Computed values

ωB97M-V//r2SCAN+rVV10 predicts that TiF4 adsorbed on α-quartz SiO2(0001) with 9.7 geminal silanols per nm² (coverage 0.70 per nm², intact) (remark: the same calculation in r2SCAN+rVV10 missed its lab check) has an adsorption energy (negative if bound) of -0.87 eV.
HSE06 on r2SCAN+rVV10 geometries predicts that a substrate-free HfO2 film 8 cation layers thick, cut parallel to the (110) plane of the tetragonal P42/nmc crystal (H2O adsorbed on both surfaces at 2 per 26 Å² each, indexed to lattice parameters 3.6, 3.6 and 5.2 Å) (remark: this method missed its lab check; it may have no barrier to the lower form; sensitive to the arrangement of H; only metastable; the k-mesh can miss a band edge) has an ionisation energy (from the bulk band edge, mean of both faces) of 6.66 eV.
RPBE on PBEsol geometries predicts that hafnium on the molybdenum site at a pure edge dislocation with Burgers vector along ⟨100⟩ in Mo (Im-3m) (b = ⟨100⟩, ξ ∥ ⟨011⟩, (011) glide plane, defect repeated periodically every 8.9 Å along the line) (remark: the same calculation in r2SCAN missed its lab check in other metals) has a binding energy to the dislocation (positive if they attract) of 0.90 eV.
DFT (r2SCAN) predicts that an O atom (of a hydroxyl; neighbours In at 2.19 Å (which has 6 O), In at 2.21 Å (5 O), In at 2.30 Å (5 O); H at 0.971 Å; 0.97 Å from the defect) at an O vacancy holding two H (charge +2; as one H on metal and a hydroxyl; the missing O was bonded to 2 Ga and 1 Zn; nearest metals Ga at 2.0 Å, Zn at 2.1 Å, Ga at 2.5 Å, Ga at 3.1 Å and In at 3.4 Å) in InGaZnO4 with an amorphous structure (remark: not checked against measurements; a learned potential made the glass; without the cell's charged background, about 0.2 eV higher per unit of positive charge; with the core hole its sign may differ) has an initial-state O 1s binding-energy shift (relative to its element's mean in the defect-free film) of 1.03 eV and an initial-state O 1s binding-energy shift (relative to the same atom without the defect) of 1.91 eV.
B2GP-PLYP-D3(BJ)//ωB97X-D3(BJ) predicts that the process e⁻ + Pt(CO)2(PF3) → Pt(CO)(PF3)⁻ + CO (DEA, gas phase) (remark: not checked against measurements) has a thermochemical threshold energy at 0 K of 0.24 eV.
r2SCAN+rVV10 predicts that the reaction Al(iBu)3 → C12H26Al* + H* (by C-H scission; Al(iBu)3 = triisobutylaluminium) on clean Ru(0001) (1.57 nm² surface unit cell) has a C-H distance at the transition state (a bond that the reaction breaks) of 1.54 Å and a lower bound on the transition state's imaginary frequency of 928 cm-1.
DFT (r2SCAN) gives an H2O impurity (one molecule, intact or as two OH) in amorphous 3:1:2 In-Ga-Zn oxide (at a site beside a void where it rests at charge 0 as two hydroxyls, with O bonded to Zn at 2.05 Å, In at 2.23 Å, In at 2.36 Å, and O bonded to In at 2.07 Å, In at 2.15 Å, Fermi level at the conduction band minimum, against water vapour) (remark: a learned potential made the glass; not checked against measurements, and a related check on crystals missed; without dispersion; one site in one model) a formation energy (charge 0) of -0.80 eV.
DFT (PBEsol) gives wurtzite GaN with 25% In on the cation sublattice (no applied stress, one quasirandom Ga36In12N48 supercell, single-domain homogeneous reversal by way of the h-BN-type structure) (remark: not checked against measurements) a switching barrier of 422.9 meV per formula unit, an energy of the reversed state relative to the start, with the dopants left in place of 0.6 meV per formula unit and a spontaneous polarization (half the charge switched along c) of 126.0 μC/cm².
RPBE//rev-vdW-DF2 predicts that the surface reaction SiH3Cl(ad) → SiH2Cl(ad) + H(ad) on the Si termination of C54-TiSi2(111) in the presence of 10.3 preadsorbed Cl atoms per nm² (1.36 nm² surface supercell) (remark: the layer has a lower arrangement that the search missed; the surface itself rearranges; counts from the reactant's rearranged layer; the top may be too high, as its layer is in a higher form than the reactant's; may include a further rebuilding of the surface) has an energy of the transition state relative to the gas-phase reactant of 2.13 eV.
DFT (r2SCAN) predicts that an In atom (bonded to 5 O and 1 H; to 6 O without the defect; 2.07 Å from the defect) at an O vacancy holding one H (charge -1; as H on metal; the missing O was bonded to 3 In and 1 Zn; nearest metals Zn at 1.6 Å, In at 2.1 Å, In at 2.2 Å, In at 3.6 Å and In at 3.7 Å) in amorphous In-Ga-Zn oxide (In:Ga:Zn = 4:1:1) (remark: such values missed their lab check, which had only other elements; a learned potential made the glass; it may ionize in a larger cell; metals trap two of the electrons, and in HSE06 such forms are almost never as stable as charge +1; includes a lasting rearrangement of the glass) has a quadrupole coupling C_Q of ¹¹⁵In of -135 MHz and a field-gradient asymmetry η of 0.78.
ωB97X-D3(BJ) gives gaseous MgH(OEt)⁻ (doublet, anion of: ethoxohydridomagnesium) a Mg-H distance (center to ligand) of 1.778 Å, a Mg-O distance of 1.870 Å and a H-Mg-O angle of 121 degrees.
harmonic transition-state theory on optB88-vdW//rev-vdW-DF2 gives Si3H8* + F* → SiH3SiH2SiH2* + HF* on the Si-terminated IrSi(011) surface (b < a < c) (remark: the same calculation in rev-vdW-DF2 missed its lab check on barriers; an adsorbate has partly split) a log10 of the backward rate constant in s⁻¹ (300 °C, per site at unit coverages) of -2.5.
rev-vdW-DF2 predicts that dissociation of adsorbed SiCl4 into SiCl3* and Cl* on Si-terminated TaSi2(10-12) (remark: this method missed its lab check) has an activation barrier from the adsorbed reactant of 0.49 eV and an energy of the transition state relative to the gas-phase reactant of 0.08 eV.
LAK predicts that an O vacancy in a TaC(001)/monoclinic HfO2(001)/TaC(001) stack (interface 2, 2.1 Å from the electrode's outermost plane, site bonded to 2 Hf and 1 Ta, 7.5×10¹³ /cm²) (remark: one site in one model; includes another atom's leaving its site; not checked against measurements) has a formation energy at the electrode's Fermi level (against O2 molecules) of 4.94 eV, a scavenging energy to move this site's O into the electrode (negative if favourable) (between the electrode's inner atoms) of 6.62 eV, a scavenging energy to move this site's O into the electrode (negative if favourable) (in a vacancy of C that the electrode already has) of 2.28 eV and an energy to move this site's O to the nearer interface (negative if favourable) of -0.04 eV.
hybrid DFT (HSE06) gives C in an interstitial position neighboring O in an interstitial position (C_i–O_i) in diamond cubic Si (charge-state-specific ground-state geometry) a relaxation volume (charge +1, Fermi level at the valence band top) of 16.6 Å³, a relaxation volume (charge +1, Fermi level at the conduction band bottom) of 13.8 Å³, a slope of the formation energy with tensile biaxial strain in the (001) plane (charge +1, Fermi level at the valence band top, minimum over orientations) of -214 meV/%, a slope of the formation energy with tensile biaxial strain in the (001) plane (charge +1, Fermi level at the valence band top, maximum over orientations) of 44 meV/%, a slope of the formation energy with tensile strain under uniaxial stress along [110] (charge +1, Fermi level at the valence band top, minimum over orientations) of -158 meV/% and a slope of the formation energy with tensile strain under uniaxial stress along [110] (charge +1, Fermi level at the valence band top, maximum over orientations) of 50 meV/%.
r2SCAN ΔSCF on r2SCAN+rVV10 geometries gives a surface O atom (bonded to 2 Al, and to Mo of the adsorbate; level with the adsorbate-free surface's top heavy atom; one of 3 alike) beside the adsorbed product of the step O-H* + (O)2MoF4* → (O)3MoF3* + HF (earlier: MoF6 binds at O-H and loses F as HF, then the grafted group loses F as HF to another O-H) on hydroxylated α-Al2O3 (0001) facet with bridge-bonded OH at a surface concentration of 15.3/nm² (adsorbed at a surface density of 0.73 × 10¹⁴ per cm²) (remark: its lab check passed, but had no case like this; the product may have lower forms) a core-level O 1s binding energy (from the vacuum level of the adsorbate-free surface, calibrated to one measured line) of 534.95 eV, a core-level O 1s binding-energy shift (relative to the substrate's own line) of 0.71 eV, an initial-state part of the O 1s shift (relative to the substrate's own line) of 1.43 eV and a final-state (screening) part of the O 1s shift (relative to the substrate's own line) of -0.72 eV.
DFT-LDA predicts that m-phase HfO2 (space group P21/c) with 12.5% Ce on the cation sublattice in a clustered, adjacent-site configuration (fully relaxed Hf28Ce4O64 supercell) (remark: not checked against measurements) has an energy relative to the polar Pca21 phase of -17.1 meV per formula unit.
DFT (r2SCAN) predicts that As on N's site in β-Si3N4 (P63/m) (on the N site with 3 Si neighbours at a mean 1.74 Å, net spin 1 μB at charge -1 and 0 μB at charge -2, in a metastable form at charge -1) (remark: one charge is never the lowest (negative U); such energies were too low in their lab check) has a vertical emission energy if radiative (electron capture at charge -1) of 1.03 eV, a vertical photoionization energy (electron release from charge -2) of 2.77 eV, a vertical emission energy if radiative (hole capture at charge -2) of 2.22 eV and a vertical photoionization energy (hole release from charge -1) of 3.96 eV.
r2SCAN on r2SCAN+rVV10 geometries predicts that a surface Si atom (bonded to 4 Ni and Si, and to Cl and Mo of the adsorbate; 0.2 Å above the adsorbate-free surface's top heavy atom) beside intact adsorbed MoOCl4 on pristine (010) facet of Pnma NiSi (smallest lattice constant b) (adsorbed at a surface density of 0.89 × 10¹⁴ per cm²) (remark: the thin slab distorts; the surface is metastable, as it has a lower form; at best metastable, as a reacted form is lower) has a Bader charge of Si (ground state) of 0.56 e and a Bader charge of Si (with the core hole, counting its charge) of -0.16 e.
HSE06 ΔSCF on r2SCAN+rVV10 geometries gives a surface In atom (bonded to 5 O; 1.5 Å below the adsorbate-free surface's top heavy atom) beside the adsorbed product of the step OH* + aniline → NHPh* + H2O on OH-terminated bixbyite In2O3(111) with a bridging OH density of 3.4 nm⁻² (adsorbed at a surface density of 0.56 × 10¹⁴ per cm²) (remark: its calibration, in a metal, may not carry over; the product may have lower forms) a core-level In 3d5/2 binding energy (from the vacuum level of the adsorbate-free surface, calibrated to one measured line) of 448.55 eV.
harmonic transition-state theory on optB88-vdW//rev-vdW-DF2 gives the reaction C2H6* → 2 CH3* on Mo/N-terminated β-Mo2N(001) (remark: the same calculation in rev-vdW-DF2 missed its lab check on barriers) a log10 of the forward rate constant in s⁻¹ (200 °C) of -11.7, a log10 of the forward rate constant in s⁻¹ (300 °C) of -7.6, a log10 of the forward rate constant in s⁻¹ (400 °C) of -4.6, a log10 of the backward rate constant in s⁻¹ (300 °C, per site at unit coverages) of -7.5 and a log10 of the reaction probability per collision from the gas (300 °C) of -19.1.
scalar-relativistic PBE0 gives an isolated neutral Fe–Ba atom pair (lowest electronic state obtained, classical binary collision, repulsive part of the potential only, energy in the centre-of-mass frame) (remark: not checked against measurements) a momentum-transfer cross section (at 100 eV) of 4.16 Å², a momentum-transfer cross section (at 300 eV) of 2.70 Å², a momentum-transfer cross section (at 1000 eV) of 1.52 Å² and a momentum-transfer cross section (at 3000 eV) of 0.804 Å².